{"compound": "vacuum-separated ZrO2 (112) slab containing 8 cation planes and constructed from the tetragonal structure (space group P42/nmc)", "system": "indexing cell: 3.6 × 3.6 × 5.2 Å, adsorbate: O (as peroxide), coverage per face: 1 O per 37 Å² cell", "method": "r2SCAN+rVV10", "remark": "not checked against measurements", "ECoN in cation layer 1 from the surface (mean of both sides)": 5.8, "ECoN in cation layer 2 from the surface (mean of both sides)": 6.7, "ECoN in cation layer 3 from the surface (mean of both sides)": 7.3, "ECoN in cation layer 4 from the surface (mean of both sides)": 6.4}
{"compound": "vacuum-separated Hf0.5Zr0.5O2 (112) slab containing 8 cation planes and constructed from the tetragonal structure (space group P42/nmc)", "system": "indexing basis (a, b, c) = (3.6, 3.6, 5.2) Å, interleaved Hf and Zr planes, 1×2 surface mesh, both faces bare", "method": "r2SCAN+rVV10", "remark": "not checked against measurements; the film left that phase as it relaxed, and what it became depends on the search", "ECoN in cation layer 1 from the surface (mean of both sides)": 5.3, "ECoN in cation layer 2 from the surface (mean of both sides)": 6.6, "ECoN in cation layer 3 from the surface (mean of both sides)": 6.9, "ECoN in cation layer 4 from the surface (mean of both sides)": 6.8}
{"compound": "a free-standing (010) film of 6 cation layers cut from monoclinic (P21/c) HfO2", "system": "with 2 × (O added as a peroxide) on each face per 26 Å² cell", "method": "r2SCAN+rVV10", "remark": "not checked against measurements", "ECoN in cation layer 1 from the surface (mean of both sides)": 8.0, "ECoN in cation layer 2 from the surface (mean of both sides)": 6.8, "ECoN in cation layer 3 from the surface (mean of both sides)": 6.7}